compound	symmetry	system	method	result	experiment
SnAl₄CaSi₄O₁₆	P3̄	-	HSE	computed Eg^dir 5.30 eV	-
Y₃O₄HSe	C2	-	optB86b-vdW	ΔHf -3.05 eV atom⁻¹	-
Zr₁₉Be₁₈Te₁₈	Pmm2	-	r²SCAN+rVV10	computed band gap Eg 0.00 eV	-
Ag₂Ba₂O₅ (210) surface	P4₂/m	-	r²SCAN	surface formation energy 0.64 J m-2	-
BePt₅Hf (112) surface	P4/mmm	-	r²SCAN	vacuum work function 5.16 eV	-
ZnLi₂SiTeSe₃	Pmn2₁	-	r²SCAN+rVV10	mass per unit volume 4.13 g/cm³; decomposition energy (negative if stable) 40 meV per atom; cohesion energy 3.38 eV atom⁻¹	-
Ga₃BAs₄	Pmn2₁	point defect Hᵢ	the study of a defect (r²SCAN, against HSE06's band edges)	E_form (mid-gap Fermi level, growth conditions favoring the defect) 1.48 eV	-
Al₃SbTe₃	Pmn2₁	-	r²SCAN+rVV10	total magnetic moment per atom 0.00 μB per atom	-
GaSc₂As (101) surface	Cmcm	-	r²SCAN	vacuum work function 4.01 eV	-
PtRhGe₄ (100) surface	P4/mmm	-	r²SCAN	vacuum work function 4.67 eV	-
Sn₂RhY₃	Pnma	-	r²SCAN	ΔHf -0.91 eV atom⁻¹	-
cubic TiPbO₃	Pm3̄m	-	r²SCAN	mass per unit volume 8.26 g/cm³; decomposition energy (negative if stable) 30 meV per atom; cohesion energy 5.72 eV atom⁻¹	TiPbO3 (macedonite, tetragonal, P4mm): density = 7.82 g/cm³ (natural mineral)